ordered AlP0.6As0.4 [Imm2] by DFT-LDA => direction-averaged hole mass m_h (harmonic mean) 0.333 m₀
Cs2MgPbSe2S2 [C2] by r2SCAN+SOC => direction-averaged hole mass m_h (harmonic mean) 0.726 m₀, mixing energy relative to Cs2MgPbSe4 and Cs2MgPbS4 in the I-42m structure 4.187 meV/atom
Na2LiAu3C6 [R32] by DFT-LDA => direction-averaged hole mass m_h (harmonic mean) 0.917 m₀